| crystal | system | method | remark | result |
|---|---|---|---|---|
| Si-Si scission by H2O(l) (Si model cluster: Si(OH)F$_{2}$-SiH$_{3}$) | in neat water with 3 additional explicit waters, associative route | DLPNO-CCSD(T)/CBS//B3LYP-D4 plus ωB97M-V/SMD solvation | this method missed its lab check | Gibbs free energy barrier at 25 °C (largest rise from the reactants or any preceding minimum) 107.8 kJ mol⁻¹; lg(k/s⁻¹) per bond from Eyring theory in pure H2O at 25 °C -6.1 |
| Ta-doped 2H-MoSe$_{2}$ (P63/mmc) with 2% of Mo sites substituted (3.2×10²⁰ cm⁻³) | periodically doped bulk layered solid, neutral dopants, cell held at the pristine r2SCAN+rVV10 size and shape, no spin-orbit interaction | r2SCAN on r2SCAN+rVV10 geometries | not checked against measurements | ΔE$_{V}$ on doping (host-core aligned) 0.037 eV; Bloch character retained by the valence band edge 96 %; VBM weight on Ta 1.8 %; conduction-band shift ΔE$_{c}$ relative to the undoped crystal, aligned at the host cores 0.017 eV; Bloch spectral weight of the CB edge 98 %; CBM weight on Ta 0.2 % |